Simulation summary

Formula, Functional, Specific resistance AR [fΩ m²]
Σ19(116) GB in Mo, "LDA (CP2K, unrelaxed, basis: double-ζ polarised, mesh ang: 24, reach ang: 12, transmission mesh ang: 130)", 0.85